Q: What does ωB97M-V/SMD//B3LYP-D4 with no outer waters give for [WF5(H2O)]⁻(aq) (octahedral, triplet)?
A: The smallest W–F Wiberg bond index (WBI) is 0.54, the maximum W–F Wiberg bond index is 0.60 and the Wiberg bond order between W and coordinated water is 0.32.